First-principles data

formula, space group, case, method, remark, result
C, Fd-3m, "Al on C's site next to a vacancy of C, charge -2, spin 1/2, about C2h symmetry, nucleus: C with 4 C at 1.52 to 1.55 Å, 1.52 Å from the atom with the most spin, mean of 4 alike", DD-PBE0 on HSE06 geometries, -, carbon-13 contact hyperfine coupling -6.30 MHz; ¹³C anisotropic hyperfine parameter b (A∥ = a + 2b) 0.49 MHz; Voronoi atomic spin population ρ -0.001 electrons
4H-SiC, -, "vacancy–sulfur defect pair (V_Si–S_C), 4H polytype, charge 0, spin 1, on the hexagonal site of C and the hexagonal site of Si, about Cs symmetry, nucleus: C with 4 Si at 1.88 to 1.90 Å, 2.95 Å from the atom with the most spin, mean of 2 alike", r²SCAN on HSE06 geometries, in a test radical the isotropic part was over 25% off the all-electron value, carbon-13 contact hyperfine coupling 8.78 MHz; ¹³C anisotropic hyperfine parameter b (A∥ = a + 2b) 2.51 MHz